We ran HSE06-D3(BJ)//r2SCAN+rVV10 on the reaction Mg* + 2 Cl* + dmpe(g) → Mg vacancy + MgCl2(dmpe)(g) (dmpe = 1,2-bis(dimethylphosphino)ethane) at a top Mg atom (originally bonded to 5 Cl) on MgCl₂ (101̄4) surface (cell area 1.56 nm²) (remark: not checked against measurements) and found that its overall reaction energy per atom removed is 1.52 eV. When the band of the rock of CH3 bonded to Si (the highest in wavenumber of 3 such; 3 modes per cell) at the reacting site after the step O-H* + SiMe3(NMe2) → O-SiMe3* + HNMe2 on hydroxylated monoclinic ZrO₂(001) (bridging OH density 7.5 nm⁻²) (simulation cell of 1.1 nm²) is calculated with DFT (PBEsol) (remark: such values missed their lab check in r2SCAN+rVV10; the product may have lower forms), the harmonic wavenumber (intensity-weighted mean) is 823 cm-1.